1. wurtzite zinc monoxide, palladium interstitial migration, path: the lowest for long-range travel within one plane, charge +1: GGA-PBEsol (remark: not checked against measurements) diffusion energy barrier 0.55 eV
2. In-Ga-O in the amorphous phase (In:Ga at. ratio 3:1), O atom (bonded to 4 In at 2.12 to 2.29 Å), defect-free, quenched sample 8: LAK on r2SCAN geometries (remark: such values missed their lab check; a learned potential made the glass) ¹⁷O quadrupolar coupling constant C_Q 2.37 MHz